r2SCAN+rVV10 gives the ligand transfer F* + TiCl4 → Cl* + TiFCl3, which hands Cl to a top Ca atom (originally bonded to 7 F) on CaF₂ surface with (111) orientation (1.52 nm² cell) a r(Cl-Ca) at the TS, bond formed of 3.42 Å, a r(Ti-F) at the TS, bond formed of 1.89 Å, a Ti-Cl separation at the saddle point (bond broken in the reaction) of 2.34 Å, a length of the shortest of 3 scissile F-Ca bonds in the transition-state geometry of 2.26 Å, a F–Ca separation at the saddle point (longest of 3 bonds broken in the reaction) of 4.45 Å and a ν_imag of the transition state (lower bound) of 31 1/cm.